DFT results

Calculations on triclinic Ca4Ni4CrO3(PO4)(P2O7)3 (#1) with r²SCANh yield a band gap by r2SCANh of 2.27 eV.
With r²SCANh, we obtain for monoclinic Gd15TiO24 (#5) a band gap by r2SCANh of 1.83 eV and an excess of the least direct gap over the band gap by r2SCANh of 0.18 eV.